Simulation summary

Formula; Symmetry; Case; Theory; Remark; Result
an extra Ir atom in organosilicate glass (SiCOH) with CH2 as a quarter of its bridges; -; charge +1, mean over cells; DFT (r2SCAN); the glass is a bond-switching model; "Ir Bader charge, initial configuration of migration -0.57 e; total magnetisation at the starting point of the migration path 0.0 μ_B; minimum Ir–neighbour separation at the beginning of the migration path 1.73 Å; lattice strain energy of the amorphous network before the migration jump 7.48 eV"
the reaction Al(Me-amd)(CH3)* → Al(Me-amd)* + CH3* on Cu(111); -; Me-amd: N,N'-dimethylacetamidinate; harmonic transition-state theory on optB88-vdW//rev-vdW-DF2; the same calculation in rev-vdW-DF2 missed its lab check on barriers; "log10 of the rate constant of the forward reaction in s⁻¹ at 200 °C 2.5; log10 of the rate constant of the forward reaction in s⁻¹ at 300 °C 4.3; log10 of the rate constant of the forward reaction in s⁻¹ at 400 °C 5.6; log10 of the reverse reaction rate per site in s⁻¹ at unit coverages and 300 °C 11.2"
surface-hydroxylated m-HfO2(-111) (2.3 OH_t and 2.3 OH_br per nm²); -; "Cl atom (in Cl2OV; bonded to V, and to Hf of the surface) of the adsorbed product of the step O-H* + VOCl3 → O-VOCl2* + HCl, adsorbed at a surface density of 0.76 × 10¹⁴ per cm²"; r²SCAN on r²SCAN+rVV10 geometries; the product may have lower forms; "Bader effective charge of chlorine in the ground state -0.59 e; Bader atomic charge q(Cl) in the core-hole final state, hole charge counted 0.05 e; gain in QTAIM electron population of the adsorbate due to the core hole (exaggerates the charge transfer) 0.26"
clean β-Ga2O3(010) surface; -; "surface Ga atom (bonded to 3 O, and to Cl of the adsorbate; 0.1 Å below the adsorbate-free surface's top heavy atom; Ga-O 1.80 to 1.88 Å, Ga-adsorbate Cl 2.27 Å) beside reacted SiHCl3 (split into Cl2HSi (on Ga and O) and Cl (on Ga)), adsorbed at a surface density of 0.73 × 10¹⁴ per cm²"; PBEsol ΔSCF on r²SCAN+rVV10 geometries; "its lab check passed, but had no case like this; the surface is metastable, as it has a lower form; other products may be lower"; Ga 2p3/2 core-level shift with respect to the substrate line 0.96 eV
hafnon (HfSiO4); -; vanadium incorporated on the Hf sublattice, most stable configuration of each charge state; hybrid DFT (HSE06); not checked against measurements; "Ω_rel for q = -2 with EF at the valence-band maximum 5.6 Å3; relaxation volume at charge -2, Fermi level at the bottom of the conduction band -2.3 Å3"
gaseous GeH3(OtBu); -; name: (tert-butoxy)germane; G0W0@ωB97X-D3(BJ)//ωB97X-D3(BJ); -; "IE of occupied level 7, numbered from the top with degenerate levels merged 13.3 eV; IE of occupied level 8, numbered from the top with degenerate levels merged 14.2 eV; IE of occupied level 9, numbered from the top with degenerate levels merged 15.5 eV; IE of occupied level 10, numbered from the top with degenerate levels merged 15.9 eV; IE of occupied level 11, numbered from the top with degenerate levels merged 17.6 eV; IE of occupied level 12, numbered from the top with degenerate levels merged 19.4 eV"
the transition state of the gas-phase protolysis RuOF4 + HI → RuOF3I + HF; -; singlet path; ωB97X-D3(BJ); -; "absolute value of the imaginary frequency 750 cm⁻¹; net charge of the first reactant fragment from Hirshfeld population analysis -0.25 e"
the reaction Ru(CH3)Cp(CO)2* + O* → Ru(cyclo[CCHCHCHCH])(CH3)(CO)2* + OH* on Ru(0001); -; -; harmonic transition-state theory on rev-vdW-DF2; "this method missed its lab check on barriers; a ligand is bound by another atom than usual; an adsorbate's ring lies on the surface, and has nearly left its metal"; log10 of the reverse reaction rate per site in s⁻¹ at unit coverages and 300 °C -4.7
TaP; I41md; free-standing (001) slab, 0.57 nm thick,, 4-atomic-layer asymmetric slab, ordered Cl adsorption on the Ta-terminated top side at 9 × 10¹⁴ atoms/cm², 300 K, conduction along the low-conductance in-plane <100> axis; PBEsol + non-self-consistent spin-orbit coupling on rescaled r²SCAN geometries; not checked against measurements; "Sharvin conductance per width GSh/W at a Fermi-level offset of -0.2 eV 3.67 G₀/nm; Sharvin conductance per width GSh/W at a Fermi-level offset of -0.1 eV 3.17 G₀/nm; Sharvin conductance per width GSh/W at a Fermi-level offset of +0.1 eV 2.95 G₀/nm; Sharvin conductance per width GSh/W at a Fermi-level offset of +0.2 eV 2.39 G₀/nm"
Hf2Si2O5N2 (amorphous); -; reaction Hf-O + H2 → Hf-H + H-O of one molecule with one Hf-O bond, one bond selected for low ETS, r = 2.21 Å, CN(attacked Hf) = 6 O, CN(leaving O) = 3 Hf, θ(Hf–O–Hf) = 99° and 137° relative to the bond; rev-vdW-DF2 on r²SCAN+rVV10 geometries; "the same calculation in r2SCAN+rVV10 missed its lab check on reaction energies; a learned potential made the glass; other bonds change too; the search is unsure in glasses with a metal; the attacked bond doesn't fully break"; product-state energy with the free molecule plus empty glass as the zero of energy (negative = more stable) 0.31 eV
amorphous InGaZnO4 with 6.9 OH per nm²; -; reaction O-H* + ZrCl4 → O-ZrCl3* + HCl (first ligand exchange), 1.16 nm² cell; HSE06-D3(BJ)//r²SCAN+rVV10; "not checked against measurements; one patch of a glass that a learned potential made; other bonds change too"; "E_rxn (non-interacting reactants to non-interacting products) -1.49 eV; ΔE (separated reactants → adsorbed products, before desorption) -1.81 eV; desorption energy of the gas-phase product 0.33 eV"
heavily hafnium-doped GaN (P63mc, 2.78% of the gallium replaced, 1.2×10²¹ dopant atoms/cm³); -; periodically doped with neutral impurities, r2SCAN cell parameters from before doping, excluding SOC; LAK on r²SCAN geometries; the same calculation in HSE06 missed its lab check; "c-axis optical effective mass of the undoped host at the same electron density in the rigid-band approximation 0.427 m_0; optical effective mass normal to c of the undoped host at the same electron density in the rigid-band approximation 0.478 m_0"
interstitial-type O defect near the boundary of non-crystalline ZrO2 on non-crystalline Al2O3; -; interface 2, 0.2 Å into a-Al2O3, bonds to 1 Al + 1 O + 2 Zr (q = 0) and to 2 Al + 1 Zr (q = -2); DFT (r2SCAN); "one site in one model; the defect moves or rebonds away from this site; not converged with the cell's size; its depth differs with its charge; the same calculation in HSE06 missed its lab check"; thermodynamic charge-state transition energy (0/-2) measured from the valence band top of amorphous ZrO2 1.24 eV
RuAl; Pm-3m; point defect Cd_Ru, Δμi ≤ 0 and vacancy E_f ≥ 0 as the only bounds on the rich limits, no limits from other compounds; optB86b-vdW on r²SCAN geometries; not checked against measurements; "Cd impurity formation energy in the Ru-rich limit, referenced to bulk Cd 1.01 eV; Cd impurity formation energy in the Al-rich limit, referenced to bulk Cd -0.25 eV"
reaction Cu(Me-amd)* → Cu* + Me-amd* on Al-terminated θ-CuAl2(001) precovered with 21.9 Cu per nm²; -; 1.46 nm² cell, Me-amd: N,N'-dimethylacetamidinate; harmonic transition-state theory on rev-vdW-DF2; "this method missed its lab check on clean surfaces' barriers; the layer has a lower arrangement that the search missed; the barrier may be too high, as the path starts above the reactants' lowest state; the surface itself rearranges; counts from the reactant's rearranged layer; the top may be too high, as its layer is in a higher form than the reactant's; the layer is metastable; may be too fast, as any rise to the separated fragments isn't counted"; log10 of the reaction probability per gas-surface collision at 300 °C 0.0
Mg_Zn + Mg_Zn defect pair at the 180° domain wall parallel to (21-30) in hexagonal wurtzite ZnO; -; IDB*-type boundary kinked every 2½ cells, advancing by displacement of its kinks, defect in the 0 charge state occupying (0.333, 0.667, 0) and (-0.667, -0.333, 0) of the non-polar parent structure's cell, 89 Å² of wall per defect; LDA on r²SCAN+rVV10 geometries; not checked against measurements; "E_bind (defect–wall, positive when attractive) 0.033 eV; absolute domain-to-domain energy difference of the defect 0.001 eV"